First-principles data

When the reaction of the OH⁻ anion with Si(OH)3–N(CH3)2 (model compound for SiCN) that cleaves the Si–N linkage in water (3 additional explicit water molecules, 1 M etchant, associative mechanism) is calculated with r²SCAN-D4/SMD//B3LYP-D4 (remark: this method missed its lab check; the change with temperature is unreliable; ωB97M-V's Si-N barriers are far below those from measured etch rates), the log₁₀(k_TST/s⁻¹) per bond (80 °C, [etchant] = 1 M) is 5.7. We ran r²SCAN-D4/SMD//B3LYP-D4 on the aqueous oxidation of the Si-Ge bond of Si(GeH3)F2-GeH3 (a cluster model of SiGe) by H2O2 (3 further explicit waters, etchant at 1 mol/L, multistep oxidation) (remark: this method missed its lab check; the change with temperature is unreliable; ωB97M-V's barriers for Ge and SiGe are far above those from measured etch rates) and found that its log₁₀(k_TST/s⁻¹) per bond (80 °C, [etchant] = 1 M) is 7.1. We ran r²SCAN-D4/SMD//B3LYP-D4 on the aqueous Si-Si cleavage reaction between H3PO4 and the Si(SiH3)F2-SiH3 cluster model of silicon (3 additional explicit water molecules, 1 M etchant, associative mechanism) (remark: this method missed its lab check; the change with temperature is unreliable) and found that its log₁₀(k_TST/s⁻¹) per bond (80 °C, [etchant] = 1 M) is -1.3 and its log₁₀(k_TST/s⁻¹) per bond (160 °C, [etchant] = 1 M) is -0.6. We ran ωB97M-V/C-PCM//B3LYP-D4 on the reaction in water in which HO2⁻ oxidizes the Ge-H bond of Ge(SiH3)2F-H (a molecular model of SiGe) (3 additional explicit water molecules, 1 M etchant, stepwise oxidation) (remark: this method missed its lab check; the change with temperature is unreliable; probably too high, as this functional overestimates saddles with a long O-O bond; ωB97M-V's barriers for Ge and SiGe are far above those from measured etch rates) and found that its log₁₀(k_TST/s⁻¹) per bond (80 °C, [etchant] = 1 M) is -4.2. We ran LC-ωPBE-D3(BJ)/SMD//B3LYP-D4 on the aqueous oxidation of the Ge-Ge bond of GeH2(GeH3)-GeH3 (a cluster model of germanium) by H2O2 with NH3 (3 extra explicit H2O, preassociated etchant at 1 mol/L, concerted oxidation) (remark: this method missed its lab check; the change with temperature is unreliable; ωB97M-V's barriers for Ge and SiGe are far above those from measured etch rates) and found that its log10 of the Eyring rate constant per bond (s⁻¹) at 80 °C and 1 M preassociated etchant is -14.2. We ran PBE0-D3(BJ)/SMD//B3LYP-D4 on the aqueous cleavage of the Sb-O bond of Sb(OH)2-OSb(OH)2 (a cluster model of the native oxide of a III-V compound of Sb) by HF2⁻ (3 additional explicit water molecules, 1 M etchant, associative mechanism) (remark: this method missed its lab check; the change with temperature is unreliable) and found that its log₁₀(k_TST/s⁻¹) per bond (80 °C, [etchant] = 1 M) is 6.9. We ran r²SCAN-D4/SMD//B3LYP-D4 on the aqueous cleavage of the Si-O bond of Si(OH)3-OH by water (3 further explicit waters, in pure water, associative path) (remark: this method missed its lab check; the change with temperature is unreliable) and found that its lg(k/s⁻¹) per bond from Eyring theory in pure H2O at 80 °C is -0.5 and its lg(k/s⁻¹) per bond from Eyring theory in pure H2O at 160 °C is 0.2. When Si–Si bond cleavage in the silicon cluster model Si(SiH3)F2-SiH3 by OH⁻ in the presence of N(CH3)4⁺ in aqueous solution (3 additional explicit water molecules, 1 M preassociated etchant, associative pathway) is calculated with ωB97M-V/C-PCM//B3LYP-D4 (remark: this method missed its lab check; the change with temperature is unreliable), the log10 of the Eyring rate constant per bond (s⁻¹) at 80 °C and 1 M preassociated etchant is 6.5. When the wet-etch step in which aqueous OH⁻ breaks the SiH2-Si bond on a Si(100)-like edge of the H-capped Si10 cage (3 additional explicit water molecules, 1 M etchant, associative mechanism) is calculated with r²SCAN-D4/SMD//B3LYP-D4 (remark: this method missed its lab check; the change with temperature is unreliable), the log₁₀(k_TST/s⁻¹) per bond (80 °C, [etchant] = 1 M) is 3.5. When the aqueous oxidation of the Si-Si bond of SiH3-SiH3 (a cluster model of silicon) by H2O2 with HF (3 extra explicit H2O, preassociated etchant at 1 mol/L, concerted oxidation) is calculated with r²SCAN-D4/SMD//B3LYP-D4 (remark: this method missed its lab check; the change with temperature is unreliable), the log10 of the Eyring rate constant per bond (s⁻¹) at 80 °C and 1 M preassociated etchant is -1.2. We ran r²SCAN-D4/SMD//B3LYP-D4 on the reaction of the H2F3⁻ anion with SiH2(GeH3)–GeH3 (model compound for SiGe) that cleaves the Si–Ge linkage in water (3 additional explicit water molecules, 1 M etchant, associative mechanism) (remark: this method missed its lab check; the change with temperature is unreliable; ωB97M-V's barriers for Ge and SiGe are far above those from measured etch rates) and found that its log₁₀(k_TST/s⁻¹) per bond (80 °C, [etchant] = 1 M) is -1.5. When the cleavage of the Si–C bond in Si(OH)2F-CH2SiH3 (model cluster for SiC or SiCO) by aqueous HF2⁻ (3 additional explicit water molecules, 1 M etchant, associative mechanism) is calculated with r²SCAN-D4/SMD//B3LYP-D4 (remark: this method missed its lab check; the change with temperature is unreliable), the log₁₀(k_TST/s⁻¹) per bond (80 °C, [etchant] = 1 M) is -6.6. When the reaction in water in which HO2⁻ oxidizes the Si-H bond of SiH(GeH3)2-H (a molecular model of SiGe) (3 additional explicit water molecules, 1 M etchant, stepwise oxidation) is calculated with PBE0-D3(BJ)/SMD//B3LYP-D4 (remark: this method missed its lab check; the change with temperature is unreliable), the log₁₀(k_TST/s⁻¹) per bond (80 °C, [etchant] = 1 M) is 0.7. We ran ωB97M-V/C-PCM//B3LYP-D4 on the oxidation of the silicon model compound Si(SiH3)2F–H at the Si–H bond with AcOOH in water (3 additional explicit water molecules, 1 M etchant, stepwise oxidation) (remark: this method missed its lab check; the change with temperature is unreliable) and found that its log₁₀(k_TST/s⁻¹) per bond (80 °C, [etchant] = 1 M) is -4.0. When the reaction of the HF2⁻ anion with Si(OH)3–OSiH3 (model compound for SiO2) that cleaves the Si–O linkage in water (3 additional explicit water molecules, 1 M etchant, associative mechanism) is calculated with DLPNO-CCSD(T)/CBS//B3LYP-D4 plus ωB97M-V/SMD solvation (remark: this method missed its lab check; the change with temperature is unreliable), the log₁₀(k_TST/s⁻¹) per bond (80 °C, [etchant] = 1 M) is 3.2. We ran LC-ωPBE-D3(BJ)/SMD//B3LYP-D4 on the aqueous cleavage of the Hf-O bond of Hf(OH)3-OAl(OH)2(H2O) (a cluster model of doped or mixed HfO2) by HCl (3 additional explicit water molecules, 1 M preassociated etchant, incoming ligand binds to the metal first) (remark: this method missed its lab check; the change with temperature is unreliable; the metal has fewer neighbors than in many solids, so may react far more easily than its film; the metal may hold too few waters; ωB97M-V's barriers on metals are below measured ones; forms with a further bridge, which can be much lower, were left out) and found that its log10 of the Eyring rate constant per bond (s⁻¹) at 80 °C and 1 M preassociated etchant is 3.6. When the hydrolytic cleavage of Ge–H by liquid water in the Ge(SiH3)2F–H cluster representing SiGe (neat H₂O, associative path, 3 added explicit H₂O) is calculated with PBE0-D3(BJ)/SMD//B3LYP-D4 (remark: this method missed its lab check; the change with temperature is unreliable; ωB97M-V's barriers for Ge and SiGe are far above those from measured etch rates), the lg(k/s⁻¹) per bond from Eyring theory in pure H2O at 80 °C is -6.5 and the lg(k/s⁻¹) per bond from Eyring theory in pure H2O at 160 °C is -4.5. We ran PBE0-D3(BJ)/SMD//B3LYP-D4 on the aqueous cleavage of the Si-H bond of SiH(SiH3)2-H (a cluster model of silicon) by F⁻ with NH4⁺ (3 additional explicit water molecules, 1 M preassociated etchant, associative pathway) (remark: this method missed its lab check; the change with temperature is unreliable) and found that its log10 of the Eyring rate constant per bond (s⁻¹) at 80 °C and 1 M preassociated etchant is -2.7. When the aqueous cleavage of the Si-Cl bond of SiCl3-Cl by HF2⁻ (3 further explicit waters, etchant at 1 mol/L, associative path) is calculated with DLPNO-CCSD(T)/CBS//B3LYP-D4 plus ωB97M-V/SMD solvation (remark: this method missed its lab check; the change with temperature is unreliable), the log₁₀(k_TST/s⁻¹) per bond (80 °C, [etchant] = 1 M) is 4.7. When the Si-O hydrolysis step in acidic wet etching of SiO2 (modeled by the Si(OSiH3)(OH)F-OSiH3 cluster) with aqueous H3O⁺ (3 additional explicit water molecules, 1 M etchant, associative mechanism) is calculated with ωB97M-V/C-PCM//B3LYP-D4 (remark: this method missed its lab check; the change with temperature is unreliable; probably too high, as the hydronium must stay beside the bond), the log₁₀(k_TST/s⁻¹) per bond (80 °C, [etchant] = 1 M) is -2.7 and the log₁₀(k_TST/s⁻¹) per bond (160 °C, [etchant] = 1 M) is -2.0. We ran ωB97M-V/C-PCM//B3LYP-D4 on the aqueous cleavage of the Sn-O bond of Sn(OH)3-OGa(OH)2(H2O) (a cluster model of an oxide of In, Ga, Zn or Sn, such as IGZO or ITO) by F⁻ (3 further explicit waters, etchant at 1 mol/L, a path on which the metal first binds the new group) (remark: this method missed its lab check; the change with temperature is unreliable; the metal has fewer neighbors than in many solids, so may react far more easily than its film; the metal may hold too few waters; ωB97M-V's barriers on metals are below measured ones; forms with a further bridge, which can be much lower, were left out) and found that its log₁₀(k_TST/s⁻¹) per bond (80 °C, [etchant] = 1 M) is 5.7. We ran PBE0-D3(BJ)/SMD//B3LYP-D4 on the aqueous cleavage of the Si-H bond of Si(SiH3)2F-H (a cluster model of silicon) by water (3 further explicit waters, in pure water, associative path) (remark: this method missed its lab check; the change with temperature is unreliable) and found that its lg(k/s⁻¹) per bond from Eyring theory in pure H2O at 80 °C is 2.1 and its lg(k/s⁻¹) per bond from Eyring theory in pure H2O at 160 °C is 2.5. When the wet chemical oxidation of the Ge-Si bond in SiGe (cluster model Ge(SiH3)(OH)2-SiH3) by aqueous H2O2 (2 additional explicit water molecules, 1 M etchant, stepwise oxidation) is calculated with ωB97M-V/C-PCM//B3LYP-D4 (remark: this method missed its lab check; the change with temperature is unreliable; ωB97M-V's barriers for Ge and SiGe are far above those from measured etch rates), the log₁₀(k_TST/s⁻¹) per bond (80 °C, [etchant] = 1 M) is -1.5. When the aqueous cleavage of the Si-O bond of SiF3-OPO(OH)2 (a cluster model of phosphosilicate glass) by OH⁻ (3 further explicit waters, etchant at 1 mol/L, associative path) is calculated with LC-ωPBE-D3(BJ)/SMD//B3LYP-D4 (remark: this method missed its lab check; the change with temperature is unreliable), the log₁₀(k_TST/s⁻¹) per bond (80 °C, [etchant] = 1 M) is 8.0. When the aqueous cleavage of the Sn-O bond of Sn(OH)3-OIn(OH)2(H2O) (a cluster model of an oxide of In, Ga, Zn or Sn, such as IGZO or ITO) by H2O2 (keeping its O-O bond) (3 extra explicit H2O, [etchant] = 1 M, incoming ligand coordinates to the metal first) is calculated with LC-ωPBE-D3(BJ)/SMD//B3LYP-D4 (remark: this method missed its lab check; the change with temperature is unreliable; the metal has fewer neighbors than in many solids, so may react far more easily than its film; the metal may hold too few waters; ωB97M-V's barriers on metals are below measured ones; forms with a further bridge, which can be much lower, were left out), the log₁₀(k_TST/s⁻¹) per bond (80 °C, [etchant] = 1 M) is 6.0. We ran r²SCAN-D4/SMD//B3LYP-D4 on the aqueous cleavage of the Sn-O bond of Sn(CH3)(OH)2-OSn(OH)2CH3 (a cluster model of a tin-oxo resist) by HF2⁻ (3 extra explicit H2O, [etchant] = 1 M, incoming ligand coordinates to the metal first) (remark: this method missed its lab check; the change with temperature is unreliable; the metal has fewer neighbors than in many solids, so may react far more easily than its film; the metal may hold too few waters; ωB97M-V's barriers on metals are below measured ones; forms with a further bridge, which can be much lower, were left out) and found that its log₁₀(k_TST/s⁻¹) per bond (80 °C, [etchant] = 1 M) is 8.0. When the aqueous cleavage of the Si-C bond of SiF3-CH3 (a cluster model of a low-k organosilicate) by F⁻ (3 further explicit waters, etchant at 1 mol/L, associative path) is calculated with LC-ωPBE-D3(BJ)/SMD//B3LYP-D4 (remark: this method missed its lab check; the change with temperature is unreliable), the log₁₀(k_TST/s⁻¹) per bond (80 °C, [etchant] = 1 M) is -8.0. We ran ωB97M-V/C-PCM//B3LYP-D4 on aqueous Ge–H oxidation of GeH3-H with HO2⁻ as the oxidizing agent (microsolvated by 3 additional waters, 1 mol/L etchant, concerted oxidation) (remark: this method missed its lab check; the change with temperature is unreliable; probably too high, as this functional overestimates saddles with a long O-O bond; ωB97M-V's barriers for Ge and SiGe are far above those from measured etch rates) and found that its log₁₀(k_TST/s⁻¹) per bond (80 °C, [etchant] = 1 M) is -9.9. When the aqueous oxidation of the Si-Si bond of SiH2-Si on an edge of a ten-atom cage cut from silicon and capped with H, as on a (100) face (a cluster model of silicon) by peracetic acid (microsolvated by 3 additional waters, 1 mol/L etchant, concerted oxidation) is calculated with PBE0-D3(BJ)/SMD//B3LYP-D4 (remark: this method missed its lab check; the change with temperature is unreliable), the log₁₀(k_TST/s⁻¹) per bond (80 °C, [etchant] = 1 M) is -4.2. We ran ωB97M-V/C-PCM//B3LYP-D4 on Si nitride Si-N scission by HF (Si(OH)3-NHSiH3 cluster, aqueous phase) (3 additional explicit water molecules, 1 M etchant, associative mechanism) (remark: this method missed its lab check; the change with temperature is unreliable; ωB97M-V's Si-N barriers are far below those from measured etch rates) and found that its log₁₀(k_TST/s⁻¹) per bond (80 °C, [etchant] = 1 M) is 4.1. We ran r²SCAN-D4/SMD//B3LYP-D4 on the aqueous cleavage of the Si-N bond of Si(OH)3-N(SiH3)2 (a cluster model of silicon nitride) by two HF (3 further explicit waters, etchant at 1 mol/L, its parts already together, associative path) (remark: this method missed its lab check; the change with temperature is unreliable; ωB97M-V's Si-N barriers are far below those from measured etch rates) and found that its log10 of the Eyring rate constant per bond (s⁻¹) at 80 °C and 1 M preassociated etchant is 2.1. We ran r²SCAN-D4/SMD//B3LYP-D4 on the aqueous cleavage of the Si-Si bond of SiH(NH2)2-SiH3 (a cluster model of silicon-rich nitride) by OH⁻ (3 additional explicit water molecules, 1 M etchant, associative mechanism) (remark: this method missed its lab check; the change with temperature is unreliable) and found that its log₁₀(k_TST/s⁻¹) per bond (80 °C, [etchant] = 1 M) is 5.5.